Computed values

* SiHCl3 adsorbed on bare Al(111), coverage 0.91 per nm², intact: r²SCAN+rVV10 (remark: partly dissociated, with a bond stretched by over 18%; at best metastable, as a reacted form is lower in r2SCAN+rVV10) shortest bond from adsorbate Si to surface Al 2.52 angstrom, shortest bond from adsorbate Cl to surface Al 2.31 angstrom, maximum adsorption-induced Si–Cl bond length change 0.474 angstrom, maximum adsorption-induced Si–H bond length change 0.015 angstrom